Simulation summary

Task: estimate the r²SCAN result for ruthenium-99 Mössbauer spectra of orthorhombic CuRu2Y6 (Immm).
Answer: mean isomer shift δ with respect to metallic ruthenium 0.22 mm/s

Task: estimate the r²SCAN result for ruthenium-99 Mössbauer spectra of tetragonal PtRu4Sc5 (P4/mmm).
Answer: mean isomer shift δ with respect to metallic ruthenium -0.12 mm/s

Task: estimate the r²SCAN result for ruthenium-99 Mössbauer spectra of tetragonal Ru5Zr4Y (P4/mmm).
Answer: mean isomer shift δ with respect to metallic ruthenium -0.07 mm/s

Q: What does r²SCAN give for ruthenium-99 Mössbauer spectra of triclinic CuRu2P4O14 (P-1)?
A: The mean isomer shift δ with respect to metallic ruthenium is -0.53 mm/s.